Computed values

Formula & Symmetry & Method & G-modulus [GPa] & Modulus of elasticity in tension [GPa] \\
\hline
LiBa2Fe2N3 & C2/c & DFT-r2SCAN & 32 & 82 \\
Ba$_{10}$Gd$_{4}$YCu$_{15}$O$_{35}$ & #47 & DFT-r2SCAN & 65 & 166 \\
NiRh$_{2}$Te$_{4}$ & #12 & DFT-r2SCAN & 37 & 96 \\
CaPdSb & #62 & r2SCAN+rVV10 & 36.3 & 95 \\